DFT results

1. YIrGe (Pnma, No. 62), (110) slab, 7.2 Å thick film: HSE06 calculated electronic band gap 0.0 eV
2. Ta2Pd4Au3 (C2/m, No. 12): PBEsol average DOS within approximately ±0.2 eV of the Fermi level 0.324 states/eV per atom, G_H 81.94 GPa, Young's modulus (Voigt–Reuss–Hill average) 219.0 GPa, Poisson's ratio (Voigt–Reuss–Hill average) 0.336, speed of sound (longitudinal, polycrystalline) 4.524 km/s, shear sound speed (polycrystalline) 2.247 km/s
3. Y2ZnIn (Fm-3m, No. 225), (110) slab, 5.1 Å thick film: LDA calculated electronic band gap 0.0 eV
4. ScNi4Cu (F-43m, No. 216), neutral Ni-site vacancy (V_Ni), periodic cell with 24 atoms: r2SCAN+rVV10 spin polarization near the Fermi level -36.59 %, total spin moment m_s of the cell 4.861 μB, highest spin moment of any atom 0.457 μB
5. ZrNi2Si2 (I4/mmm, No. 139), Si-site vanadium, sublattice concentration 1/10: PBEsol ΔE_sub 2.9 eV
6. MgCdZnSe3 (Cm, No. 8), neutral Zn-site vacancy (V_Zn), periodic cell with 36 atoms: AM05 (remark: doubtful: the moment doesn't fit the electron count, so bands are partly filled on this k-mesh) calculated largest gap near E_F 1.347 eV, calculated occupied-unoccupied gap 0.000 eV
7. Sr2CaPt8Pd (C2/m, No. 12), neutral Pt-site vacancy (V_Pt) (6-fold site), 36-atom supercell, elemental reference states: PBEsol formation energy E_f 0.9 eV
8. MgCd2HgTe4 (Pm, No. 6), Te-site Cl (Cl_Te) (next to 1 Cd, 2 Hg and 1 Mg), sublattice concentration 1/16: r2SCAN (remark: doubtful) ΔE_sub -0.3 eV
9. Mg6Y2Zr (P6/mmm), (11-20) surface, 8.9 Å film: HSE12s average DOS within approximately ±0.2 eV of the Fermi level 1.053 states/eV per atom
10. In5Al2As7 (I-4m2), neutral As-on-In antisite (site 1 of 3), 28-atom cell, from the pure elements: PET-OMat-S (machine-learned potential) formation energy E_f 1.4 eV
11. Rb3IrO4 (I4/mmm, No. 139): SevenNet-0 (machine-learned potential) bulk elastic modulus 29 GPa
12. Hf5Ga (Cmmm, No. 65): PBEsol average volume per atom 20 Å³/atom
13. Zn3Tl2Se6 (R3, No. 146): BEEF-vdW average volume per atom 28 Å³/atom
14. CaPdNiP2, (100)-oriented film, about 8 Å thick, with lanthanum in place of the outermost calcium: HISS+SOC average DOS within approximately ±0.2 eV of the Fermi level 0.221 states/eV per atom
15. Bi3PS3 (P21/m), neutral Bi vacancy (next to 3 P and 3 S), 28-atom cell, from the pure elements: LDA (remark: doubtful: it includes the strain energy of another functional's geometry) formation energy E_f 3.5 eV
16. Sr2Rh4NiSb3 (C222, No. 21): r2SCAN+rVV10 average DOS within approximately ±0.4 eV of the Fermi level 0.708 states/eV per atom, spin polarization near the Fermi level -14.26 %, highest spin moment of any atom 0.801 μB
17. B20 cobalt monosilicide, Si-site Ag (Ag_Si), sublattice concentration 1/16: r2SCAN ΔE_sub 3.1 eV
18. FeCoAl (P3m1, No. 156), neutral Fe-site vacancy (V_Fe) (14-fold site), periodic cell with 36 atoms: r2SCAN average DOS within approximately ±0.4 eV of the Fermi level 0.641 states/eV per atom, spin polarization near the Fermi level -42.20 %, total spin moment m_s of the cell 38.25 μB, highest spin moment of any atom 2.875 μB
19. Pb5SnSe6 (Amm2, No. 38): r2SCAN+rVV10 calculated direct band gap 1.002 eV
20. Pd3In7 (Im-3m, No. 229), In-site Sn (Sn_In) (4-fold site), sublattice concentration 1/28: HSE06 (remark: doubtful: it includes the strain energy of another functional's geometry) ΔE_sub 0.1 eV
21. Co4PdNi (P-6m2, No. 187), (11-20) slab, 7.6 Å thick film: r2SCAN average DOS within approximately ±0.2 eV of the Fermi level 0.736 states/eV per atom, spin polarization near the Fermi level -57.99 %, highest spin moment of any atom 2.171 μB
22. Au3Ag12Cu (P4/mmm, No. 123), Au-site Pd (Pd_Au) (site 1 of 2), sublattice concentration 1/6: HSE06 ΔE_sub -0.2 eV
23. CoSeBr (C2/m), sheet, 1 layer: HISS ionization energy 6.9 eV
24. BaInSnH (P3m1, No. 156): TPSS calculated largest gap near E_F 0.319 eV, calculated occupied-unoccupied gap 0.319 eV
25. Ca2CoNiN2 (Pmmm), Ir substituting for Co, 1 in 4: LDA average DOS within approximately ±0.4 eV of the Fermi level 0.616 states/eV per atom, spin polarization near the Fermi level -7.35 %, highest spin moment of any atom 0.197 μB
26. ScZnIn2 (Cmcm, No. 63), neutral In-site vacancy (V_In), 32-atom supercell, elemental reference states: PBEsol formation energy E_f 1.3 eV
27. RuNi2Pt3 (Amm2, No. 38): SevenNet-0 (machine-learned potential) G_H 53.00 GPa, Young's modulus (Voigt–Reuss–Hill average) 147.6 GPa, max. Γ phonon freq. (computed cell) 211.0 cm-1, mixing energy relative to RuNi5 and RuPt5 in the Amm2 structure -19.87 meV per atom, Poisson's ratio (Voigt–Reuss–Hill average) 0.392, speed of sound (longitudinal, polycrystalline) 4.325 km/s
28. K3GeSe3 (C2/m, No. 12), Ge-site Ga (Ga_Ge), sublattice concentration 1/4: r2SCAN (remark: doubtful) calculated largest gap near E_F 1.643 eV, calculated occupied-unoccupied gap 0.000 eV
29. CsScS2 (R3m, No. 160), (11-20) slab, 5.7 Å thick film: HISS calculated electronic band gap 3.2 eV
30. Sc4Zr5 (I4/mmm, No. 139), (110) slab, 6.7 Å thick film: PBEsol surface formation energy 1.3 J/m2
31. Mo2RuCu (P4mm), (110) surface, 6.7 Å film: LDA average DOS within approximately ±0.2 eV of the Fermi level 1.157 states/eV per atom
32. Pd2NiAu (P4/mmm, No. 123): HSE12s (remark: doubtful: it relaxed to a cell whose proportions differ from the given one's by over 8%) average DOS within approximately ±0.4 eV of the Fermi level 0.246 states/eV per atom, spin polarization near the Fermi level -20.29 %, highest spin moment of any atom 1.692 μB